Calculated properties

formula & symmetry & system & method & remark & result \\
\hline
a-Si3N4 surface bearing 4.3 NH2 groups and 4.3 NH groups per nm² & - & reaction benzotriazole → C6H4N3* + H* (by N-H scission, opening one of the surface's Si-N bonds), 1.16 nm² supercell, gas pressure 10 Pa & transition-state theory on ωB97M-V//r²SCAN+rVV10 & r2SCAN+rVV10 missed its lab check on sticking probabilities; its edge-sharing tetrahedra may be unusually reactive; one patch of a glass that a learned potential made; the product can fall back, so it assumes a further step that takes 1 s; the slab has a lower form; with estimated vibrations & log10(net TOF / s⁻¹) at 150 °C, without competing reactions -4.6; log10(net TOF / s⁻¹) at 250 °C, without competing reactions -6.2; log10(net TOF / s⁻¹) at 350 °C, without competing reactions -7.3; log10(net TOF / s⁻¹) at 450 °C, without competing reactions -8.1 \\
B-Nb2O5 & - & point defect Cl_O, 8f Wyckoff site, 2 Nb neighbours, mean distance 1.94 Å & DD-RSH-CAM & a lower state may be missing; this method missed its lab check on levels & no-phonon line energy for hole trapping by the defect in charge state 0 4.07 eV; relaxation energy for hole capture in charge state 0 0.89 eV; avg. phonon energy (h⁺ capture at q = 0) 85 meV; lower-bound estimate of the Huang–Rhys parameter S for hole trapping in charge state 0 10.4; classical NMP hole-capture barrier (initial charge state 0) 2.85 eV; luminescence band maximum for radiative capture of a hole by the defect with charge 0 3.18 eV \\
low-density non-crystalline InGaZnO4 (mass density 5.24 g/cm³) & - & O atom (bonded to 3 In and 1 Zn; to 2 In and 1 Zn without the defect; 3.46 Å from the defect) at an O vacancy holding one H (charge -1; as H on metal; the missing O was bonded to 2 In, 1 Ga and 1 Zn; nearest metals Zn at 1.8 Å, Ga at 1.9 Å, In at 2.0 Å, In at 2.6 Å and In at 3.8 Å) & r²SCAN & not checked against measurements; a learned potential made the glass; it may ionize in a larger cell; metals trap two of the electrons, and in HSE06 such forms are almost never as stable as charge +1; without the cell's charged background, about 0.2 eV higher per unit of positive charge; with the core hole its sign may differ & O 1s binding energy shift in the initial-state approximation, relative to the O mean in the pristine film -0.40 eV; ΔEB(O 1s, initial state) with respect to the same site in the defect-free cell 0.23 eV \\
HfO2 (amorphous) & - & one Kr atom, one cell's bottleneck, 6 Hf/6 O ring, center 0.51 Å from nearest undisplaced glass atom, min. contact Kr–Hf 2.55 Å & rev-vdW-DF2 on r²SCAN+rVV10 geometries & not checked against measurements; a learned potential made the glass; bonds of the glass change; one of the path's saddles is unconfirmed, so the barrier may be too low; a lower path may be missing & ETS − E_gas for permeation (TS: highest point of the easiest path through the glass, gas: free-gas reference state) 6.41 eV; Ea for diffusion (highest transition state on the easiest route through the glass vs. the most stable site) 3.30 eV \\
hexagonal BeO & P63mc & 1/3[-12-10](10-10) slip, interlayer gap 1.51 Å at the cut, pre-compressed by 3% along the slip-plane normal, stress held constant and its work counted & r²SCAN & not checked against measurements & unstable SFE with both in-plane and out-of-plane relaxation 3027 mJ/m²; normalised shear displacement at the peak of the γ-line, relaxed laterally and along the normal 0.5 \\
ScNi & Pm-3m & (001) top surface, current along [100], single crystal with fully diffuse surfaces & r²SCAN + a Boltzmann size-effect model & not checked against measurements; its bulk resistivity comes from a calculation that missed its lab check & thin-film resistivity at 295 K and 5 nm thickness 12.0 micro-ohm cm; thin-film resistivity at 295 K and 10 nm thickness 10.3 micro-ohm cm; thin-film resistivity at 295 K and 20 nm thickness 9.30 micro-ohm cm \\
a-SiO2 surface covered with fluorine at 4.1 atoms/nm² & - & reaction HfCl4 → HfCl3* + Cl* (opening one of the surface's Si-O bonds), A = 1.45 nm² per cell & optB88-vdW//r²SCAN+rVV10 & not checked against measurements; one patch of a glass that a learned potential made; the slab has a lower form & energy change of reaction from isolated reactants to adsorbed products -0.73 eV \\
conversion of H2O2 and GeF3(SiH3) to H2O and GeF3(OSiH3) in an aqueous medium & - & 1 M in pure H2O, no dissociation, no explicit solvent waters & ωB97M-V/SMD//B3LYP-D4 & checked against only a few measurements & reaction Gibbs energy ΔrG at 25 °C -400.3 kJ mol⁻¹; reaction electronic energy -414.6 kJ mol⁻¹ \\
aqueous half-reaction [Pt(OH)3(H2O)3]⁺ + 2 H⁺ + 2 e⁻ ⇌ [Pt(OH)(H2O)3]⁺ + 2 H2O & - & - & PBE0-D3(BJ)/SMD//B3LYP-D4 with 12 explicit outer waters & the method's mean absolute error on like measurements is 0.19 V & E°_red (vs. SHE) 0.94 V \\
a-Ga2O3 & - & Ga atom (neighbours O at 1.84, 1.86, 1.89 and 1.90 Å; nearest metal Ga at 3.18 Å), melt-quench model no. 3, without defects & r²SCAN & not checked against measurements; a learned potential made the glass & Ga 1s binding energy shift in the initial-state approximation, relative to the Ga mean in the pristine film 0.04 eV \\
rutile-structured TiO2 with Ti-site co-substitution of 1 B and 1 Ta per 8-f.u. supercell & - & configuration: lowest energy found, geometry: stress-free, space group: P1, axes: ideal rutile with a ≤ b, single domain, 0 K, fixed strain & GGA-PBEsol & the same calculation in r2SCAN+rVV10 missed its lab check; the field probably drives it into or near another form; the cell is polar, so this may be a frozen ferroelectric's response; undoped rutile TiO2 comes out much too soft & εr along b between E = −1 and +1 MV/cm 165; induced polarisation along the b axis at 1 MV/cm, in the stiffer sense 7.65 μC cm⁻²; energy-storage density W at E = 1 MV/cm (E ∥ b, stiffer polarity) 3.69 J/cm³; induced polarization ΔP at E = 1 MV/cm in the more polarizable sense of b 21.38 μC cm⁻²; energy storage density at 1 MV/cm along b, in the softer direction 10.41 J/cm³ \\
a-Al2O3 surface covered with fluorine at 7.2 atoms/nm² & - & reaction MoF6 → MoF5* + F*, A = 1.11 nm² per cell & ωB97M-V//r²SCAN+rVV10 & r2SCAN+rVV10 missed its lab check on barriers; one patch of a glass that a learned potential made; the slab has a lower form & ETS relative to the separated reactants -2.01 eV \\
gas-phase reaction InMe3(NH3) → InMe3 + NH3 & - & - & a collision-limit estimate on r²SCAN-D4//PBE0-D3(BJ) & not checked against measurements & log10(k∞,max/s⁻¹) at 200 °C 9.9; log10(k∞,max/s⁻¹) at 300 °C 11.1; log10(k∞,max/s⁻¹) at 400 °C 11.9 \\
gas-phase dissociation GaMe(NH2)⁺ → GaMe⁺ + NH2 & - & - & ωB97M-V//ωB97X-D3(BJ) & not checked against measurements & dissociation energy (T = 0 K) 3.64 eV \\
dimerized Si(100) (2×1) fully covered by OH/H pairs, one per dimer, with the OH groups in line along one side of the row & - & surface O atom (bonded to H and Si, and to Hf of the adsorbate; level with the adsorbate-free surface's top heavy atom) beside the adsorbed product of the step O-H* + HfCl4 → O-HfCl3* + HCl, adsorbed at an areal density of 0.85/nm² & PBEsol ΔSCF on r²SCAN+rVV10 geometries & its lab check passed, but had no case like this; the product may have lower forms & O 1s core ionization energy (relative to the vacuum level of the surface with no adsorbate, calibrated using one experimental peak) 537.22 eV \\
orthorhombic SrMg2Pd & Cmcm & r²SCAN geometry, a < c < b setting & HSE06 + Boltzmann transport with a constant relaxation time & the same calculation in r2SCAN missed its lab check on Hall coefficients for a constant mean free path; a component's sign depends on the scattering that is assumed; so anisotropic that a polycrystal's value can lie far from the mean & ordinary low-field Hall coefficient RH for B ∥ a at 295 K (negative for electrons) -1.87 ×10⁻¹⁰ m³/C; low-field ordinary Hall constant at 295 K for a field applied along the b direction (positive if hole-like) 0.157 ×10⁻¹⁰ m³/C; low-field ordinary RH (295 K, H ∥ c) 0.706 ×10⁻¹⁰ m³/C; ordinary Hall coefficient R0 in the weak-field limit at 295 K, averaged over directions (negative for electron-like carriers) -0.335 ×10⁻¹⁰ m³/C \\